First-principles data

* the reaction CHCCH* → CHC* + CH* on Hf/N-terminated HfN(100): optB88-vdW//rev-vdW-DF2 (remark: the same calculation in rev-vdW-DF2 missed its lab check; the saddle is mainly another motion than the bond's breaking) forward activation barrier from the adsorbed reactant 2.29 eV
* the reaction TiI4(g) + 6 SiH4(g) → TiSi2(s) + 4 SiH3I(g) + 6 H2(g): RPBE//rev-vdW-DF2 (remark: this method missed its lab check, putting depositions too far uphill) ΔE$_{elec}$ of reaction 0.35 eV, reaction free energy at 200 °C with each gas at 1 bar -1.38 eV, reaction free energy at 300 °C with each gas at 1 bar -1.71 eV, reaction free energy at 400 °C with each gas at 1 bar -2.05 eV
* zincblende gallium arsenide, selenium on the arsenic site next to an arsenic monovacancy, net spin moment: 1 μB for charge +1, 0 μB for charge 0: DD-r2SCAN (remark: one charge is never the lowest (negative U); such values missed their lab check) vertical photoluminescence energy for electron capture at charge +1 0.59 eV, vertical optical ionization energy, hole to the valence band, initial charge state +1 0.76 eV
* B4 zinc oxide, interstitial copper, charge state +1: PBEsol (partly with r2SCAN force constants) + T-matrix (remark: not checked against measurements; the defect's scattering is probably a little low; a charged defect's resonance can depend on the cell's size) ν$_{res}$, lowest resonant scattering frequency of phonons, sharp or broad, from phase shifts 1.6 THz
* Rh(cyclo[CCHCHCHCH]) adsorbed on Si-terminated MnP-type RhSi(011) (axes b < a < c) precovered with 15.2 Si per nm², 1.58 nm² cell: r2SCAN+rVV10//rev-vdW-DF2 (remark: the same calculation in rev-vdW-DF2 missed its lab check on clean surfaces; the surface itself rearranges; an adsorbed state may be short-lived) energy of formation from Rh(s), CH$_4$(g) and H$_2$(g) 4.51 eV, change in adsorption energy relative to the clean surface (positive = weaker binding) -1.20 eV
* CoSi (P213), added Si atom, having taken the site of one Co, which it pushed off: RPBE + dilute-defect thermodynamics (remark: not checked against measurements; may not be converged with the cell's size) effective energy of formation of the defect at low temperature, stoichiometric crystal 5.92 eV
* Al(CH$_3$)$_3$* → Al(CH$_3$)$_2$* + CH$_3$* on Rh(211) precovered with 5.6 Cl atoms/nm², periodic surface cell of 1.07 square nanometres: rev-vdW-DF2 (remark: the saddle has no imaginary mode on a rigid slab; the layer rearranges into a higher form than its reference, and a lower one may exist) transition-state Al–C bond length for the bond being broken 2.97 Å, net atomic Bader charges summed over the adsorbate in the transition state 1.22 e, ZPE difference between transition state and initial state -0.01 eV
* alpha-alumina, carbon on the aluminum site next to calcium on the aluminum site, charge -1, spin 1/2, about C1 symmetry, nucleus: Al with 6 O at 1.83 to 1.97 Å, 2.7 Å from the atom with the most spin: hybrid DFT (HSE06) (remark: the isotropic part lacks core polarization) isotropic ²⁷Al HFCC 32.5 MHz, ²⁷Al anisotropic hyperfine constant b (A∥ = a + 2b) 2.36 MHz